Calculated properties

1. gas-phase reaction Ir(acac)(CO)2 → Ir(CO)2 + acac, acac: acetylacetonate: r2SCAN+rVV10//PBE0-D3(BJ) (remark: not checked against measurements; spin-orbit coupling is treated only roughly) molar enthalpy of reaction at 298 K 450.9 kJ/mol
2. bare molybdenum(110), reaction Mo(cht)(CO)3 → Mo(cht)(CO)2* + CO* (Mo(cht)(CO)3 = tricarbonyl(cycloheptatriene)molybdenum) at a full inhibitor layer of trimethoxy(propyl)silane (bound by Si(nPr)(OMe)3 → SiC5H13O2* + CH2O* + ½ H2; 2.0 per nm²), less one molecule per cell,, lateral cell area: 1.54 nm²: optB88-vdW//r2SCAN+rVV10 (remark: not checked against measurements; a spectator ligand has slipped on or left its metal; an unconfirmed saddle; the inhibitors move aside, over an unknown barrier) ΔETS (vs. separated reactants) -5.25 eV, transition-state energy difference between the inhibited and uninhibited surfaces (inhibited − uninhibited, each at its best site) -0.60 eV
3. O-vacancy defect near the interface of an amorphous Al2O3 film on amorphous SiO2, d = 5.9 Å from interface 1 into a-SiO2, local coordination 2 × Si: HSE06 (remark: one site in one model) net spin magnetic moment in charge state +2 0.00 μ_B, minimum Si–Si distance across the vacancy (q = +2) 4.90 Å
4. SiHBr2/t-WSi2(112) (Si-terminated): RPBE//rev-vdW-DF2 (remark: the same calculation in rev-vdW-DF2 missed its lab check; some starts fell apart, so it may be short-lived) reaction energy to form it from the gases HBr, SiH4 and H2 -1.93 eV
5. hydrogen-terminated Al0.25Ga0.75N(0001) surface, reaction Mg(C5H5)2(g) + H* → MgC5H5* + C5H6(g) (exchange with a surface group; the molecule's C atom bonds to the surface group's H atom, and the rest of the molecule stays on the surface) at a surface Ga atom, θ_H = 0.75 ML, cell area 1.04 nm²: rev-vdW-DF2//r2SCAN+rVV10 (remark: not checked against measurements; one random arrangement of the alloy; other bonds change too) ΔE_rxn from the separated reactants to the separated products 0.49 eV, reaction energy excluding product desorption (separated reactants to adsorbed products) -0.19 eV, energy of desorption of the gaseous product 0.68 eV
6. α-cristobalite SiO2(101) slab with single (Q3) silanols at a coverage of 4.9 nm⁻², surface O atom (bonded to H and Si, and to Hf of the adsorbate; 0.1 Å above the adsorbate-free surface's top heavy atom; one of 2 alike) beside intact adsorbed HfF4, 0.61 nm⁻² coverage: PBEsol ΔSCF on r2SCAN+rVV10 geometries (remark: its lab check passed, but had no case like this) O 1s XPS binding energy referred to the vacuum level of the surface before adsorption and calibrated to a single measured peak 539.60 eV, oxygen 1s core-electron binding energy shift (ΔCEBE) from the same level in the substrate 1.66 eV
7. indium gallium oxide (amorphous, 3 In per 1 Ga), O atom (bonded to 3 In and 1 Ga; 3.27 Å from the defect) at interstitial H (charge +1; as a hydroxyl; nearest metals In at 2.6 Å, In at 2.6 Å, Ga at 2.8 Å, In at 2.8 Å and In at 3.2 Å): r2SCAN (remark: not checked against measurements; a learned potential made the glass; includes a lasting rearrangement of the glass; without the cell's charged background, about 0.2 eV higher per unit of positive charge; with the core hole its sign may differ) initial-state O 1s core-level binding energy shift relative to the O average in the defect-free film 0.40 eV, initial-state chemical shift of the O 1s XPS binding energy from the same atom's defect-free value 0.39 eV
8. tetragonal Pd5CdSe [P4/mmm], geometry optimized at the r²SCAN level: LAK + Boltzmann transport with a constant mean free path (remark: not checked against measurements) transverse orbital magnetoresistance ratio averaged over three axes for field times mean free path of 100 T nm 1.4 %, transverse orbital magnetoresistance ratio averaged over three axes for field times mean free path of 1000 T nm 37 %, three-axis-averaged longitudinal orbital magnetoresistance at Bλ = 100 T·nm 0.51 %, three-axis-averaged longitudinal orbital magnetoresistance at Bλ = 1000 T·nm 13 %
9. bare cubic TaN(100), distorted, reaction Mo(CO)6 → Mo(CO)5* + CO*, lateral cell area: 1.54 nm²: r2SCAN+rVV10 (remark: this method missed its lab check on barriers; a structure isn't fully relaxed; the ideal slab's distortion is peculiar to this cell; the saddle may be that of another motion) reaction barrier from the adsorbed state 0.54 eV, ΔETS (vs. separated reactants) -3.07 eV
10. Au on Ti's site in amorphous TiN, mean over sites: PBEsol on r2SCAN geometries (remark: not checked against measurements; a learned potential made the glass; some hops differ from the host atom's; other atoms move most in some hops; some hops don't start from their lowest state; sites were chosen for an easy hop of the host's atom) vacancy-hop activation energy relative to Ti self-diffusion (migration barrier difference minus binding energy) -1.23 eV
11. Ti adatom on a free-standing 1H-WS2 monolayer containing a single top-layer S vacancy: HSE06+rVV10 on r2SCAN+rVV10 geometries (remark: not checked against measurements) penetration barrier from above, relative to the landing site 5.20 eV, crossing barrier from the lower face to the upper face, with the landed adatom as initial state 2.88 eV
12. hydrogen interstitial (H_i) in low-density amorphous InGaZnO4, density 5.53 g/cc, averaged across sites: DD-PBE0 (remark: a learned potential made the glass; not checked against measurements; some of its traps are shallow in r2SCAN, and may ionise in a larger cell) total energy of the O–H configuration with two electrons trapped nearby minus that of the hydride, both at charge -1 -0.44 eV
13. a single Cu adatom at an A step (with a square microfacet), with Mg in every second site of its edge, of Cu(111): transition-state theory on PBEsol with r2SCAN+rVV10's prefactor (remark: the same calculation in r2SCAN+rVV10 missed its lab check on barriers; the adatom is metastable, as it's lower once it enters or rearranges the surface; the added element's arrangement is assumed; the prefactor is assumed, and may be tenfold off) per-path rate constant for interlayer exchange down the step at 25 °C 1.8e+07 s⁻¹, per-path rate constant for interlayer exchange down the step at 100 °C 1.9e+08 s⁻¹, per-path rate constant for interlayer exchange down the step at 250 °C 2.7e+09 s⁻¹, per-path rate constant for interlayer exchange down the step at 400 °C 1.2e+10 s⁻¹
14. asymmetric 21.8° grain boundary (1 -5 3)/(1 -17 5) (Σ21) in CsCl-type RuAl: r2SCAN + Landauer transport (remark: this method missed its lab check on pure metals' clean boundaries; a lower structure may exist; a form of nearly equal energy has another resistance) area-specific resistance 1.39 fΩ m², mean probability of electron backscattering into the (1 -5 3) grain for incidence from that grain 65.5 %, mean probability of electron backscattering into the (1 -17 5) grain for incidence from that grain 64.0 %, Landauer conductance divided by cross-sectional area 0.4668 ×10¹⁵ S/m²
15. Σ57 (227)[1-10] symmetric tilt grain boundary in fcc Al: PBEsol + Landauer transport (remark: the same calculation in r2SCAN missed its lab check) area-specific resistance 0.273 fΩ m², ⟨R⟩, average electron reflection probability 29.4 %, Landauer conductance divided by cross-sectional area 1.075 ×10¹⁵ S/m²
16. Ru_Mo defect 2.4 Å beneath the Si-terminated hexagonal MoSi2(10-11) surface: BEEF-vdW on rescaled rev-vdW-DF2 geometries (remark: the same calculation in rev-vdW-DF2 missed its lab check on pure metals) substitution energy of Ru for Mo relative to bulk Ru and bulk Mo -0.29 eV, energy change on moving the impurity to this site from an equivalent site 4.6 Å below the surface -0.45 eV
17. BH3 adsorbed on Ru(10-15): rev-vdW-DF2 (remark: this method missed its lab check on binding energies) Gibbs free energy change on adsorption (harmonic) at 200 °C and 10 Pa -1.82 eV, Gibbs free energy change on adsorption (harmonic) at 300 °C and 10 Pa -1.57 eV, Gibbs free energy change on adsorption (harmonic) at 400 °C and 10 Pa -1.33 eV
18. CF3 adsorbed on bare NiSi(010), in the setting Pnma, whose b is the shortest axis, coverage 0.89 per nm², reacted: split into CF2 (on Si) and F (on Si), 1 C-F bond opened: r2SCAN+rVV10 (remark: not checked against measurements; the thin slab distorts; the surface is metastable, as it has a lower form; other products may be lower) reactive adsorption energy E_ads vs. gas-phase adsorbate (more negative = stronger binding) -4.06 eV
19. LaRh2Ge2 [I4/mmm], r2SCAN structure: LAK resistivity–mean free path product for transport along a, constant-λ approximation 23.1 ×10⁻¹⁶ Ω m², ρ₀λ product along c (constant mean free path approximation) 10.9 ×10⁻¹⁶ Ω m², resistivity-mean free path product ρλ in the constant-λ approximation (from the orientationally averaged conductivity) 16.8 ×10⁻¹⁶ Ω m²
20. Cu self-diffusion along the coincidence interface of Cu(001) with TiN(001), 13:9 surface unit cells, twist angle 33.7°, in-plane strain in TiN of 1.5% and 1.5%: PBEsol (remark: the same calculation in r2SCAN missed its lab check; an idealized interface) Q along [110] (formation + migration) 0.71 eV, Q along [-110] (formation + migration) 0.71 eV, change in diffusion activation energy from bulk to boundary (direction of lowest activation energy) -1.36 eV
21. amorphous SiO2 on amorphous InGaZnO4, In atom (bonded to 5 O at 1.98 to 2.43 Å; 3.3 Å from the defect's centre; 0.7 Å into the amorphous SiO2 from the interface) at an O vacancy (charge 0; 1.3 Å into the amorphous InGaZnO4 from the interface) in a stack: PBEsol ΔSCF on HSE06 geometries (remark: atoms' shifts narrowly missed their lab check; one small model of the interface; includes a wider rearrangement of the stack; includes this model's interface dipole) In 3d binding energy shift relative to the average inside the defect-free amorphous InGaZnO4 0.51 eV, In 3d initial-state shift with respect to the average binding energy in the interior of the amorphous InGaZnO4 without the defect 0.27 eV, final-state contribution to the In 3d core-level shift relative to the mean line inside defect-free amorphous InGaZnO4 0.24 eV
22. solution-phase reaction CH3COOH + Si(OH)3(OSiH3) → Si(OH)3(OC(O)(CH3)) + SiH3(OH) (solvent: water), non-ionized species at 1 mol·L⁻¹ in pure water, solvent not modeled explicitly: ωB97M-V/SMD//B3LYP-D4 (remark: checked against only a few measurements) ΔrG(25 °C) 28.0 kJ/mol, ΔE_elec of reaction 27.3 kJ/mol
23. the reaction TaCp(CO)4* → Ta(cyclo[CCHCHCHCH])(CO)4* + H* on Si-terminated TaSi2(10-12): rev-vdW-DF2 (remark: this method puts whole depositions too far uphill; the surface itself rearranges) energy of reaction with all species adsorbed separately -0.55 eV
24. bare (100) face of TiN, MoOCl4 adsorbed on a full inhibitor layer of aniline (bound by aniline → C6H6N* + ½ H2; 4.5 per nm²), less one molecule per cell,, lateral cell area: 1.78 nm²: transition-state theory on r2SCAN+rVV10 (remark: not checked against measurements; with estimated vibrations) Arrhenius E_des for intact molecular desorption at 400 °C 4.14 eV, log10 of the prefactor of molecular desorption in s⁻¹ at 400 °C 18.9, decadic logarithm of the molecular desorption rate constant in s⁻¹ at 250 °C -21.0, decadic logarithm of the molecular desorption rate constant in s⁻¹ at 400 °C -12.1, decadic logarithm of the molecular desorption rate constant in s⁻¹ at 550 °C -6.4
25. substitutional Ti at a lattice site 2.2 Å below the stepped Rh(211) surface: r2SCAN+rVV10 on rescaled rev-vdW-DF2 geometries (remark: the same calculation in rev-vdW-DF2 missed its lab check on pure metals; the slab may have a lower magnetic state) substitution energy of Ti for Rh relative to bulk Ti and bulk Rh -2.90 eV, energy change on moving the impurity to this site from an equivalent site 4.5 Å below the surface -0.52 eV
26. an O vacancy in amorphous In-Ga-Zn oxide (In:Ga:Zn = 3:1:1), 168-atom sample no. 5: HSE06 (relaxed in HSE06) + transition-state theory with r2SCAN prefactors (remark: a learned potential made the glass; not checked against measurements; corrected for the glass's own relaxation) log D (base 10, D in cm²/s) for the +2 charge state at 100 °C -13.8, log D (base 10, D in cm²/s) for the +2 charge state at 200 °C -11.4, log D (base 10, D in cm²/s) for the +2 charge state at 300 °C -9.9, log D (base 10, D in cm²/s) for the +2 charge state at 400 °C -8.8
27. diamond cubic Si, C_{i}-O_{i} pair, q = +1, S = 1/2, approximate Cs symmetry: r2SCAN on HSE06 geometries (remark: sensitive to the k-mesh) total spin-up minus spin-down population of the C atoms 0.51 electrons, total spin-up minus spin-down population of the O atoms 0.00 electrons, total spin-up minus spin-down population of the Si atoms 0.49 electrons
28. disordered RuO2 adlayer on Ru(0001) with surface OH coverage of 3.8 per nm² (model of native RuOx on Ru), reaction O-[C3H9Si]* + MoCl5 → O-MoCl4* + [C3H9Si]Cl at a full inhibitor layer of (dimethylamino)trimethylsilane (bound by SiMe3(NMe2) + H* → SiC3H9* + C2H7N; 2.5 per nm²), less one molecule per cell,, 1.57 nm² supercell, gas pressure 10 Pa: transition-state theory on rev-vdW-DF2//r2SCAN+rVV10 (remark: not checked against measurements; a surface atom is drawn up, over an unknown barrier; an unconfirmed saddle; its electronic state is in doubt; one patch of a glass that a learned potential made; other bonds change too; with estimated vibrations) log10(k/s⁻¹) from the adsorbed state at 400 °C -4.6
29. amorphous La2O3 on amorphous HfO2, model's 3 O atoms bonded to five La in the amorphous La2O3 in a stack: PBEsol on HSE06 geometries (remark: atoms' shifts narrowly missed their lab check; one small model of the interface) ⟨ΔEB⟩ of O 1s (initial state, zero at the mean line inside the amorphous La2O3) 0.15 eV, lowest initial-state O 1s BE shift with respect to the average line position inside the a-La2O3 0.08 eV, highest initial-state O 1s binding energy shift with respect to the average inside the a-La2O3 0.21 eV
30. gas-phase DEA reaction SnClI2 + e⁻ → SnClI + I⁻: CCSD(T)//ωB97X-D3(BJ) (remark: not checked against measurements) thermodynamic threshold energy at 0 K -2.10 eV
31. Sn in place of one Nb atom 4.6 Å below the Nb(110) surface: r2SCAN+rVV10 on rescaled rev-vdW-DF2 geometries (remark: the same calculation in rev-vdW-DF2 missed its lab check on pure metals) energy change on replacing one niobium atom with tin (source: solid α-tin, sink: solid niobium) -0.95 eV
32. hydroxylated monoclinic HfO2(-111), with 2.3 terminal OH and 2.3 bridging OH per nm², after adsorbing 6.1 HF per nm², 1.31 nm² cell: r2SCAN+rVV10 (remark: a rebuilt layer, which a real surface needn't reach) mean Bader charge before modification of surface Hf bonded to 1 F of the added atoms 2.72 e, final-state mean Bader charge of surface hafnium bonded to 1 added F 2.74 e, mean Hf–O back-bond length before modification, for back bonds that stay intact, surface Hf bonded to 1 of the added F 2.149 Å, avg. Hf-O back bond length, modified surface, intact bonds, surface Hf with 1 added F 2.134 Å